Tl₆TeS₂ in No. 157 was studied in r²SCAN, where its ε∞ (r2SCAN) equals 13.37. Within HSE06, wurtzite zinc telluride in No. 186 is found to have a p-type Fermi surface complexity factor calculated with the HSE06 hybrid functional of 0.9, a smallest eigenvalue of the HSE06 hole effective mass tensor of 0.40 m₀, a maximum effective mass of holes over all directions with the HSE06 hybrid functional of 0.88 m₀, a smallest HSE06-calculated vertical energy distance from the hole band to the next band near the VB edge of 0.05 eV, an assured Nv*K* for holes (HSE06) of 0.9 and an assured HSE06 hole DOS effective mass of 0.45 m₀. CsLiCrO4 in F-43m was studied in r²SCAN, where its atomic volume equals 19.1 Å³/atom. Within Boltzmann equation in r2SCAN, VS in P63/mmc is found to have a fraction of the phonon thermal conductivity carried by interband tunneling at 300 K (r2SCAN BTE) of 0.73 % and an average phonon linewidth-to-frequency ratio at 300 K from the Boltzmann transport equation with r2SCAN of 0.82 %. Cu₂Sc₇Te₂ in No. 44 was studied in r²SCAN, where its theoretical energy gap equals 0.00 eV. Within r²SCAN, In₃AgSr₂ in No. 156 is found to have an Ep,mid/Ep,max of the three principal plasma energies of 0.87, a total solar absorptance of a smooth, flat surface of 41 %, a visible light transmittance of a film 10 nm thick of 25 %, a −ε′/ε″ (633 nm) of 0.10, a reflectance R at λ = 633 nm of 61 % and a variation of reflectance R with polarisation at 633 nm of 4 points. the (201) GaSr₂ surface in No. 12 was studied in r2SCAN+rVV10, where its WF equals 2.45 eV. Within r²SCAN, pyroxene-type GaBiO₃ is found to have a net magnetic moment μ of 0.00 μB per atom. YScO₄ in No. 8 was studied in HSE06, where its theoretical energy gap equals 5.45 eV. HfTa3Si2 in Fmm2 was studied in r²SCAN, where its atomic volume equals 16.5 Å³/atom. Within r²SCAN, the (10-11) surface of Zr4CuAl in P-6m2 is found to have a surface energy of 1.78 J/m2. Within r²SCAN, Ga₇Li₂ in No. 160 is found to have a theoretical energy gap of 0.11 eV.